Simulation summary

We ran B1WC on Sc₂SrSe₄ (Fd3̄m, No. 227) (constrained to the SrLu₂Se₄ lattice) and found that its theoretical band gap is 2.69 eV.